First-principles data

clean Ge(100)-p(2×2) with buckled dimers, N atom (bonded to 2 C and Hf) of intact adsorbed HfCp(NMe2)3, 0.78 nm⁻² coverage by r2SCAN on r2SCAN+rVV10 geometries (remark: partly dissociated, with a bond stretched by over 18%) => net Bader charge of the nitrogen atom in the ground state -1.28 e, Bader charge on core-ionised N, counting the hole's positive charge -1.19 e, core-hole-induced increase in the adsorbate's Bader electron count (overestimates CT) 0.33
Si(100)-(2×1) with the dangling bond of every dimer atom saturated by one F, N atom (bonded to 2 C and Zr, and to Si of the surface) of intact adsorbed ZrCp(NMe2)3, 0.85 nm⁻² coverage by r2SCAN on r2SCAN+rVV10 geometries (remark: at best metastable, as a reacted form is lower) => net Bader charge of the nitrogen atom in the ground state -1.47 e, Bader charge on core-ionised N, counting the hole's positive charge -1.30 e, core-hole-induced increase in the adsorbate's Bader electron count (overestimates CT) 0.22
wurtzite AlN (P63mc), P at the N position, net charge +4 e by r2SCAN (remark: metastable, as the same atoms form a lower defect) => q_Bader(N) for one atom 2.2 Å from the defect center -2.21 e, q_Bader(Al) for one atom 2.2 Å from the defect center 2.35 e, q_Bader(Al) for one atom 2.3 Å from the defect center 2.33 e, q_Bader(N) for one atom 2.4 Å from the defect center -2.18 e, q_Bader(Al) for one atom 2.6 Å from the defect center 2.40 e, q_Bader(Al) for one atom 2.7 Å from the defect center 2.33 e
hydroxylated anatase TiO2(001) at a terminal OH coverage of 4.7 nm⁻², N atom (in C12H30N3Ti; bonded to 2 C and Ti; one of 3 alike) of the adsorbed product of the step O-H* + Ti(NEt2)4 → O-Ti(NEt2)3* + HNEt2, 0.78 nm⁻² coverage by r2SCAN on r2SCAN+rVV10 geometries (remark: the real surface's full reconstruction is left out; the product may have lower forms) => net Bader charge of the nitrogen atom in the ground state -1.22 e, Bader charge on core-ionised N, counting the hole's positive charge -1.18 e, core-hole-induced increase in the adsorbate's Bader electron count (overestimates CT) 0.13
amorphous Al2O3 between TaN(001) electrodes with 4.8 more O per nm², N atom (bonded to 6 Ta at 2.17 to 2.29 Å; bonded to the added Ta; in the electrode's outer plane) at Ta on Al's site (2.4 Å into the amorphous Al2O3 from the electrode's outer plane) in a stack by r2SCAN (remark: one small model of the interface; the stack has a lower, rebuilt form) => ground-state net Bader charge on the nitrogen atom -1.78 e
β-Si3N4(0001) slab terminated by 6.0 OH and 6.0 NH per square nanometer of surface, N atom (in C11H24HfN3; bonded to H, 2 C and Hf) of reacted HfCp(NMe2)3 (turned into C11H24HfN3 (with H from the slab, on O)), 0.67 nm⁻² coverage by r2SCAN on r2SCAN+rVV10 geometries (remark: the surface is metastable, as it has a lower form; other products may be lower) => net Bader charge of the nitrogen atom in the ground state -1.21 e, Bader charge on core-ionised N, counting the hole's positive charge -1.21 e, core-hole-induced increase in the adsorbate's Bader electron count (overestimates CT) 0.08
NH2/H-terminated GaN(10-10) (one NH2 on each top-layer Ga, one H on each top-layer N), N atom (in C6H18HfN3; bonded to 2 C and Hf; one of 3 alike) of the adsorbed product of the step N-H* + Hf(NMe2)4 → N-Hf(NMe2)3* + HNMe2, 1.01 nm⁻² coverage by r2SCAN on r2SCAN+rVV10 geometries (remark: the product may have lower forms) => net Bader charge of the nitrogen atom in the ground state -1.30 e, Bader charge on core-ionised N, counting the hole's positive charge -1.20 e, core-hole-induced increase in the adsorbate's Bader electron count (overestimates CT) 0.16, range of initial-state N 1s core-level shifts among like atoms (max − min) 0.31 eV
(101)-oriented α-cristobalite SiO2 with a single-silanol surface concentration of 4.9 × 10¹⁴ cm⁻², N atom (in Cl3H2NTa; bonded to 2 H and Ta) of the adsorbed product of the step O-TaCl4* + NH3 → O-TaCl3(NH2)* + HCl (earlier: TaCl5 binds at O-H and loses Cl as HCl), 0.61 nm⁻² coverage by r2SCAN on r2SCAN+rVV10 geometries (remark: the product may have lower forms) => net Bader charge of the nitrogen atom in the ground state -1.31 e, Bader charge on core-ionised N, counting the hole's positive charge -1.25 e, core-hole-induced increase in the adsorbate's Bader electron count (overestimates CT) 0.16
clean TiN(100) surface, N atom (in C6H14N; bonded to 2 C, and to Ti of the surface) of the adsorbed product of the step SiH3(NiPr2) → SiH3* + NiPr2*, 0.86 nm⁻² coverage by r2SCAN on r2SCAN+rVV10 geometries (remark: the product may have lower forms) => net Bader charge of the nitrogen atom in the ground state -1.19 e, Bader charge on core-ionised N, counting the hole's positive charge -1.17 e, core-hole-induced increase in the adsorbate's Bader electron count (overestimates CT) 0.56
h-BN (P63/mmc), O at the N position neighboring H at an interstitial site, defect charge 0, lattice constants taken from experiment by r2SCAN => q_Bader(N) for one atom 3.2 Å from the defect center -2.21 e, q_Bader(B) for one atom 3.5 Å from the defect center 2.22 e, average Bader charge of 2 B atoms 3.6 Å from the defect center 2.22 e
adsorbate-free cubic-phase TaN(100) with structural distortion, N atom (bonded to H, C and Si, and to Ta of the surface; one of 2 alike) of intact adsorbed SiH2(NHtBu)2, 0.65 nm⁻² coverage by r2SCAN on r2SCAN+rVV10 geometries (remark: the thin slab distorts; the surface is metastable, as it has a lower form) => net Bader charge of the nitrogen atom in the ground state -1.53 e
pristine Pd(111), N atom (in NH2; bonded to 2 H, and to 2 Pd of the surface) of the adsorbed product of the step NH3 → NH2* + H* (NH3 dissociates at a bond to H), 0.95 nm⁻² coverage by r2SCAN on r2SCAN+rVV10 geometries (remark: the product may have lower forms) => net Bader charge of the nitrogen atom in the ground state -1.06 e, Bader charge on core-ionised N, counting the hole's positive charge -1.17 e, core-hole-induced increase in the adsorbate's Bader electron count (overestimates CT) 0.70
pristine Cu(111), N atom (in NH; bonded to H, and to 3 Cu of the surface) of the adsorbed product of the step NH2* → NH* + H* (earlier: NH2 is adsorbed alone), 1.14 nm⁻² coverage by r2SCAN on r2SCAN+rVV10 geometries (remark: the product may have lower forms) => net Bader charge of the nitrogen atom in the ground state -1.21 e, Bader charge on core-ionised N, counting the hole's positive charge -1.23 e, core-hole-induced increase in the adsorbate's Bader electron count (overestimates CT) 0.83
hydroxylated wurtzite ZnO(0001), with 5.6 bridging OH per nm², N atom (in C8H24N4Ta; bonded to 2 C and Ta; N-C 1.45 Å, N-Ta 2.03 Å) of the adsorbed product of the step O-H* + Ta(NMe2)5 → O-Ta(NMe2)4* + HNMe2, coverage 0.92 per nm² by r2SCAN on r2SCAN+rVV10 geometries (remark: the slab has an unscreened polarization field; the product may have lower forms) => net Bader charge of the nitrogen atom in the ground state -1.25 e, Bader charge on core-ionised N, counting the hole's positive charge -1.19 e, core-hole-induced increase in the adsorbate's Bader electron count (overestimates CT) 0.22
(OH + H)/Si0.5Ge0.5(100) (Si–OH and Ge–H on each dimer, alternate sides of the row), N atom (in F2N; bonded to 2 F, and to Ge of the surface) of reacted NF3 (split into F2N (on Ge) and F (on Si)), 0.82 nm⁻² coverage by r2SCAN on r2SCAN+rVV10 geometries (remark: one random arrangement of the alloy; other products may be lower; less sure, as electrons probably drifted into a level that the hole pulls down) => Bader charge on core-ionised N, counting the hole's positive charge 0.06 e, core-hole-induced increase in the adsorbate's Bader electron count (overestimates CT) 0.62
4H-SiC (P63mc), N at an interstitial site neighboring N at an interstitial site, 4H polytype, charge -2, on the C site with 4 Si at 1.88 to 1.90 Å, atom: N with 1 C at 1.44 Å and 3 Si at 1.81 to 1.85 Å, part of the defect by r2SCAN => net Bader charge on N in the ground state -1.93 e
bare NiAl(110), N atom (in a molecule with no bond to the surface; bonded to 2 C and Ta; N-C 1.44 to 1.45 Å, N-Ta 2.04 Å; one of 4 alike) of intact adsorbed Ta(NMe2)5, coverage 1.08 per nm² by r2SCAN on r2SCAN+rVV10 geometries (remark: the hole is probably overscreened in this small cell) => Bader charge on core-ionised N, counting the hole's positive charge -1.19 e, core-hole-induced increase in the adsorbate's Bader electron count (overestimates CT) 0.36
an extra N atom in amorphous Ta75Si25, in one cell, at the most stable site, with nearby atoms Ta 2.09, Ta 2.11, Ta 2.17, Ta 2.18, Ta 2.26, Ta 2.26 Å away by r2SCAN (remark: a learned potential made the glass) => net Bader charge of the nitrogen atom -1.74 e, rough estimate of the partial volume of nitrogen 4.6 Å3, max. host atom displacement (Ta moves most) 0.44 Å
O-covered Ir(111) (0.25 ML, fcc sites, 2×2), N atom (in C3H9AlN; bonded to 3 C and Al) of reacted AlH3(NMe3) (split into C3H11AlN (on Ir and O) and H (on Ir)), 0.98 nm⁻² coverage by r2SCAN on r2SCAN+rVV10 geometries (remark: other products may be lower; the hole is probably overscreened in this small cell) => Bader charge on core-ionised N, counting the hole's positive charge -1.21 e, core-hole-induced increase in the adsorbate's Bader electron count (overestimates CT) 0.35
clean (010) face of orthorhombic NiSi (Pnma, shortest axis b), N atom (bonded to 2 C and Ta; N-C 1.45 Å, N-Ta 1.94 Å; one of 2 alike) of intact adsorbed Ta(NMe2)5, 0.44 nm⁻² coverage by r2SCAN on r2SCAN+rVV10 geometries (remark: the thin slab distorts; the surface is metastable, as it has a lower form; at best metastable, as a reacted form is lower) => net Bader charge of the nitrogen atom in the ground state -1.25 e, range of initial-state N 1s core-level shifts among like atoms (max − min) 0.09 eV
bare In0.5Ga0.5As(110), N atom (bonded to 2 C, and to Ga of the surface) of intact adsorbed pyridine, coverage 0.69 per nm² by r2SCAN on r2SCAN+rVV10 geometries (remark: the alloy is an ordered stand-in; less sure, as electrons probably drifted into a level that the hole pulls down) => Bader charge on core-ionised N, counting the hole's positive charge -1.25 e, core-hole-induced increase in the adsorbate's Bader electron count (overestimates CT) 0.46
amorphous HfO2 surface at a coverage of 6.7 OH per nm², N atom (in C12H29N3Ta; bonded to 2 C and Ta; one of 2 alike) of the adsorbed product of the step O-H* + Ta(NtBu)(NEt2)3 → O-Ta(NtBu)(NEt2)2* + HNEt2, 0.84 nm⁻² coverage by r2SCAN on r2SCAN+rVV10 geometries (remark: one small patch, and a learned potential made the glass; the product may have lower forms) => net Bader charge of the nitrogen atom in the ground state -1.26 e, Bader charge on core-ionised N, counting the hole's positive charge -1.20 e, core-hole-induced increase in the adsorbate's Bader electron count (overestimates CT) 0.14, range of initial-state N 1s core-level shifts among like atoms (max − min) 0.34 eV